Computed values

Q: What does r2SCAN give for WReBeC2 (space group R-3m, rhombohedral)?
A: The bulk modulus is 355 GPa.

Q: What does PBE give for NiSiS (space group P2_13, cubic)?
A: The bulk modulus is 126 GPa.

Q: What does r2SCAN+rVV10 give for barium azide (space group P2_1/m, monoclinic)?
A: The bulk modulus is 42 GPa.
Measurements on Ba(N3)2 (P21/m) find a bulk modulus of 42 GPa.

Task: estimate the r2SCAN result for RbGeSi2As3 (space group Cmc2_1, orthorhombic).
Answer: bulk modulus 24 GPa